Simulation summary

Q: What does rVV10 give for Ru3Ba4O10 (Cmce, #64) (remark: in its own antiferromagnetic order)?
A: The magnetization M is 0.00 μB per atom.

Q: What does PBEsol give for Pd3Pb (Pm-3m)?
A: The lattice constant a is 4.037 Å.
In experiments on it, a = 4.01 Å (L1_2 (AuCu3 type)).